Calculated properties

| crystal | case | method | remark | result |
|---|---|---|---|---|
| H-covered 2×1 reconstruction of diamond(001) | neutral Ge atom on C's site, lateral cell area of 1.01 nm² | RPBE//r2SCAN+rVV10 | r2SCAN+rVV10 missed its lab check | ΔE_seg (L9 → L6), <0 favourable -0.04 eV |
| Br-covered Si(001)-2×1 | neutral Bi atom on Si's site, lateral cell area of 2.36 nm² | HSE06-D3(BJ)//r2SCAN+rVV10 | r2SCAN+rVV10 missed its lab check; its electronic state is in doubt | ΔE_seg (L9 → L6), <0 favourable 0.01 eV; ΔE_seg(9→1), site Br lost to the gas phase as ½ Br₂, negative = favourable -0.47 eV |
| Br-covered Si(001)-2×1 | neutral Sb atom on Si's site, 2.36 nm² cell | HSE06-D3(BJ)//r2SCAN+rVV10 | r2SCAN+rVV10 missed its lab check; its electronic state is in doubt | ΔE_seg (L9 → L6), <0 favourable 0.00 eV; ΔE_seg(9→1), site Br lost to the gas phase as ½ Br₂, negative = favourable 0.08 eV |
| clean Si(001)-2×1 (4-dimer supercell) | neutral In atom on Si's site, lateral cell area of 1.18 nm² | r2SCAN+rVV10 | this method missed its lab check; may include the trapping of the dopant's carrier | ΔE_seg (L9 → L6), <0 favourable -0.06 eV |